Computed values

Crystal	Space group	System	Functional	Result
RbCd₄P₂Sb	R-3m	on the lattice of RbCd4P2As	GGA-PBEsol	lowest optical phonon at the zone centre (negative if imaginary) 29.23 cm⁻¹
Au3CuAg2	C2/m	-1.5% uniaxial strain along [010]	PET-MAD-S 1.6 (machine-learned potential)	lowest optical phonon at the zone centre (negative if imaginary) 61.04 cm⁻¹
NaInTe2	I4/mcm	-	r²SCAN	lowest optical phonon at the zone centre (negative if imaginary) 34.74 cm⁻¹
PtS	P4₂/m	-3% uniaxial strain along [110]	GGA-PBEsol	lowest optical phonon at the zone centre (negative if imaginary) 70.88 cm⁻¹
BaBiSe₃	Imma	-	HSE	lowest optical phonon at the zone centre (negative if imaginary) -80.04 cm⁻¹
HgPb3Se3Te	R3m	-	GGA-PBEsol	lowest optical phonon at the zone centre (negative if imaginary) 31.06 cm⁻¹
CuAlSnSe4	I-4	-	HSE	lowest optical phonon at the zone centre (negative if imaginary) 64.81 cm⁻¹
CuInSb	Fmmm	-	MACE-MPA-0 (machine-learned potential)	lowest optical phonon at the zone centre (negative if imaginary) 32.66 cm⁻¹
TiS	P-62m	-	HISS	lowest optical phonon at the zone centre (negative if imaginary) 98.05 cm⁻¹
Tl₃TeI	C2/m	-	DFT-LDA	lowest optical phonon at the zone centre (negative if imaginary) 17.34 cm⁻¹
ordered Mg₂In₀.₅Ga₀.₅AsN₄	Pm	-	r²SCAN	lowest optical phonon at the zone centre (negative if imaginary) 113.1 cm⁻¹; mean electronic relative permittivity 4.847; long-wavelength refractive index (mean over directions) 2.201
PbBi₂S₄	R-3m	on the lattice of CaBi2S4	r²SCAN+rVV10	lowest optical phonon at the zone centre (negative if imaginary) 33.68 cm⁻¹